InGa2AlO6 (R3) was studied in MACE-MPA-0 (machine-learned potential), where its K<sub>0</sub> equals 186 GPa.